LaYMn4Si4 (Cmmm) by HSE06 => density of electronic states g(E) within roughly 0.2 eV on either side of the Fermi level 0.287 states/eV per atom, spin polarisation of the electronic states near the Fermi level -37.67 %, maximum local spin moment 4.138 μ_B